Computed values

When triclinic KMnH2Cl8 in P-1, no. 2 is calculated with r2SCAN+U+rVV10 shifted to the HSE06 gap, the refractive index at 589 nm (at 3° from a) is 1.74, the refractive index at 589 nm (nearly perpendicular to the ab plane) is 1.91 and the refractive index at 589 nm (at 9° from b) is 2.12.
When trigonal CdCoTeO6 in P-31c, no. 163 is calculated with r2SCAN+U shifted to the HSE06 gap, the refractive index at 589 nm (across c) is 2.57 and the refractive index at 589 nm (along c) is 2.26.
We ran r2SCAN+rVV10 shifted to the HSE06 gap on triclinic C15H10N4 in P-1, no. 2 and found that its refractive index at 589 nm is 1.15.
When monoclinic RbSc2Br6 (rubidium scandium bromide) in C2/m, no. 12 is calculated with r2SCAN+rVV10 shifted to the HSE06 gap, the refractive index at 589 nm is 1.49.